Computed values

formula	space group	case	method	remark	result
ordered Sc0.5In0.5N	Amm2	-	PBEsol	-	harmonic mean of the directional hole effective masses 0.664 m_0
MnCo2	P-3m1	at 2.5 gigapascals	PET-OMAD-S (machine-learned potential)	-	V/N 9.9 Å^3/atom
Ga2PAs	P3m1	-	PET-OMAD-S (machine-learned potential)	-	lowest optical-branch frequency at the BZ center (negative for an imaginary mode) 60.16 1/cm
Na3VAs2Cl2	Fmm2	at 0.5 gigapascals	SCAN	-	computed energy band gap 0.62 eV
Al2InN3	P-3m1	-1% biaxial strain parallel to (0001)	PBE	-	V/N 9.8 Å^3/atom
Pb6S3SeTe2	C2/m	-	PET-OMAD-S (machine-learned potential)	without LO-TO splitting	highest Γ-point phonon frequency 180 1/cm
InCuO	P4322	-	r²SCAN	-	E_form -0.53 eV per atom
MnNiBr4	P4/nbm	-	optB86b-vdW	-	D(E) averaged from about 0.4 eV below to about 0.4 eV above EF 0.543 states/eV per atom; spin polarisation near the Fermi level 90.97 %; maximum local spin moment 4.307 μ_B
ordered Hg0.5Zn0.5Te	Pm	-	PBEsol	-	V/N 30.9 Å^3/atom
spinel CoRh2O4	-	-1.5% biaxial strain parallel to (001)	PET-OMat-S (machine-learned potential)	-	V/N 11.2 Å^3/atom
VPt2Se4Te2	C2/m	-0.8% uniaxial deformation along [010]	PBE+D3(BJ)	-	first-shell Se bond distance (max.) 2.567 Å; average lateral strain 0.306 %
Au2InAl3	Fmm2	-	vdW-DF	doubtful: it relaxed to a cell whose proportions differ from the given one's by over 8%	D(E) averaged from about 0.2 eV below to about 0.2 eV above EF 0.357 states/eV per atom
VW2MoS8	P3m1	at 1 gigapascals	LDA	-	D(E) averaged from about 0.4 eV below to about 0.4 eV above EF 0.208 states/eV per atom; maximum local spin moment 0.000 μ_B
ordered Si0.5Ge0.5	P21/m	-	GW (G₀W₀@PBEsol)	-	computed minimum direct band gap 1.044 eV
ordered W0.5Mo0.5O3	-	two-dimensional crystal, both in-plane lattice constants changed by -2.4%	PBE	doubtful	work function 7.86 eV
ordered In0.375Al0.625Sb	Cm	-	PET-OMat-S (machine-learned potential)	-	Hill shear modulus 23.46 GPa; polycrystalline Young's modulus (Hill) 59.71 GPa